Computed values

trigonal SnSi2Ge3 (P3m1, #156), Sb atom occupying a Si lattice site (site 2 of 4), substitution level 1/12 by DFT (PBE) => a-axis length 4.119 Å, cell parameter along the c axis 20.40 Å, mean dopant-site bond length (CN = 4) 2.717 Å, relative variation of the volume per atom 1.974 %
PtAu (P4/mmm) by DFT (PBE) (remark: doubtful) => mean density of states in a window of roughly ±0.4 eV centred on E_F 0.781 states/eV per atom